When rhombohedral Ti2GaN (R-3m, No. 166) is calculated with DFT-r2SCAN, the phonon-limited basal-plane resistivity at 300 K is 23.35 micro-ohm cm, the e-ph resistivity at 300 K (I ∥ c) is 24.97 micro-ohm cm, the λ_ep is 0.318 and the average distance an electron travels between collisions at 300 K is 7.441 nm.
We ran DFT-r2SCAN on TaMoRu3Co3 (P4mm) and found that its phonon-limited basal-plane resistivity at 300 K is 13.62 micro-ohm cm, its e-ph resistivity at 300 K (I ∥ c) is 23.19 micro-ohm cm, its λ_ep is 0.312 and its average distance an electron travels between collisions at 300 K is 7.383 nm.